HSE06 on r2SCAN geometries predicts that an O atom (bonded to 1 In, 1 Ga and 2 Zn at 1.84 to 2.21 Å) in amorphous InGaZnO4 of low density (4.75 g/cm³) (defect-free, quenched sample 7) (remark: such values missed their lab check; a learned potential made the glass) has a ¹⁷O NMR quadrupolar coupling parameter C_Q of -3.24 MHz.